| Compound | Symmetry | Functional | Result |
|---|---|---|---|
| Ca2Au2Al | C2/c | r2SCAN | average atomic basin volume of calcium from Bader analysis 14.8 Å^3; average atomic basin volume of gold from Bader analysis 34.2 Å^3; average atomic basin volume of aluminum from Bader analysis 18.6 Å^3 |
| F6 Ga1 Nb1 | P312 | r2SCAN | average atomic basin volume of gallium from Bader analysis 24.1 Å^3; average atomic basin volume of niobium from Bader analysis 8.5 Å^3; average atomic basin volume of fluorine from Bader analysis 16.9 Å^3 |